Simulation summary

Compound; Space group; Case; Functional; Remark; Result; lab value
monoclinic Sb3Te2Se2; C2/m; (010) face, film 10.7 angstroms in thickness; r2SCAN; -; "mean distance to the nearest neighbour 2.723 Å; distance between the film's outermost nuclei 8.582 Å; shortest distance between two atoms 2.543 Å"; -
rhombohedral GaS; R-3m; S-site Sb, 1 out of 26; r²SCAN+D3(BJ); -; "lattice constant a 3.619 Å; lattice constant c 23.12 Å; mean distance from the doped site to its 3 nearest neighbours 2.555 Å; change in volume per atom 1.254 %"; -
orthorhombic BiSF; Pnma; neutral F self-interstitial, 24-atom supercell, elemental reference states; r²SCAN+D3(BJ)-ATM; -; defect formation energy -0.5 eV; -
tetragonal Cd2OTe; I-42d; (110) face, film 6.1 angstroms in thickness; SevenNet-l3i5 (machine-learned potential); -; surface energy 0.3 J/m²; -
tetragonal GaInK2Te4; I-4; -; PBEsol; -; mean electron mass 0.23 electron masses; -
monoclinic AlTi8Sb2; C2/m; -; PET-MAD-S 1.6 (machine-learned potential); without LO-TO splitting; top optical phonon 304 cm⁻¹; -
cubic FeLiCs2Cl6; Fm-3m; (110) face, film 14.1 angstroms in thickness; HSE06; not the ground state; largest spin moment on one atom 4.174 μB; -
orthorhombic LiH2AsOF6; Imma; -; PBEsol; -; "theoretical widest gap near the Fermi level 4.569 eV; theoretical gap between filled and empty levels 4.569 eV"; -
PtNi5Al6; P4/mmm; neutral Al vacancy (site 3 of 3), 48-atom cell, from the pure elements; SevenNet-l3i5 (machine-learned potential); -; defect formation energy 2.1 eV; -
cubic RuLaNaCsO6; F-43m; -; N12; -; "density of states within about 0.4 eV of the Fermi level 0.534 states/eV per atom; energy of mixing from Cs2LaRuO6 and Na2LaRuO6 in the Fm-3m structure 6.024 meV/atom"; -
tetragonal AuWTa; P4/nmm; (100) face, film 8.2 angstroms in thickness; EAM (force field); -; surface energy 2.0 J/m²; -
tetragonal RuPd3La2Ge4; P-4m2; neutral Ru-on-Pd antisite defect (5-fold site), 30 atoms/cell; r²SCAN+SOC; -; density of states within about 0.4 eV of the Fermi level 0.494 states/eV per atom; -
ScHfTaO6; P42nm; -; MACE-MPA-0 (machine-learned potential); -; "shear modulus (Hill average) 97.13 GPa; Young's modulus (Hill average) 251.0 GPa; elastic constant C11 257.1 GPa; elastic constant C12 175.1 GPa; elastic constant C13 134.7 GPa; elastic constant C33 431.3 GPa"; -
orthorhombic Rh3Ni3MnTa; Amm2; -; PBEsol; -; volume 13 Å³ per atom; -
trigonal TiNbCSn; P-3m1; neutral Nb-on-Ti antisite defect, 32-atom supercell, elemental reference states; r²SCAN+SOC; doubtful: it includes the strain energy of another functional's geometry; defect formation energy 0.6 eV; -
orthorhombic In5P4Sb; Imm2; (010) face, film 10.6 angstroms in thickness; mTASK; -; electron affinity 3.2 eV; -
monoclinic ThCaI6; C2/m; -; HISS+SOC; doubtful; hole mass (harmonic mean over directions) 0.800 m_e; -
orthorhombic Zn2Ag3Mg3; Immm; (010) face, film 11.2 angstroms in thickness; r2SCAN; -; "mean distance to the nearest neighbour 2.762 Å; distance between the film's outermost nuclei 9.379 Å; shortest distance between two atoms 2.682 Å"; -
monoclinic OsRb2F2Cl4; C2/m; neutral F vacancy, 36 atoms/cell; PBEsol; -; "net spin moment of the cell 7 μB; largest spin moment on one atom 1.022 μB"; -
monoclinic Bi3SbSe4Cl4; Cm; -; LDA; -; energy of formation -0.7 eV per atom; -
monoclinic TaHfZr2C2N2; C2/m; -; optPBE-vdW; doubtful: it includes the strain energy of another functional's geometry; energy of formation -1.4 eV per atom; -
Nb; P63/mmc; (10-10) surface, 4.7 Å film; PBEsol; -; work function 4.0 eV; Nb (Im-3m): work function = 3.99 eV (clean surface in vacuum)
W4Mo3; R3m; -; HSE06; -; density of states within about 0.4 eV of the Fermi level 0.386 states/eV per atom; -
ZrSe2Cl2; -; atomically thin sheet; HSE06; -; "theoretical widest gap near the Fermi level 2.357 eV; theoretical gap between filled and empty levels 2.357 eV"; -